[DFT (PBEsol)] cubic GeNiSi (space group F-43m): lattice constant a = 5.539 Å, density = 6.232 g/cm³, mean distance to the nearest neighbour = 2.398 Å, shortest distance from Ge to its first shell of neighbours = 2.398 Å, longest distance from Ge to its first shell of neighbours = 2.398 Å
[DFT (PBE)] tetragonal MnFe3Pd4 (space group I4/mmm): volume = 14.1 Å³ per atom
[MS2] orthorhombic Si4C3Ge (space group Pmm2), pressurized to 8 GPa: density of states within about 0.2 eV of the Fermi level = 0.127 states/eV per atom
[DFT (PBEsol)] rhombohedral PtHgIn (space group R3m): volume = 21.6 Å³ per atom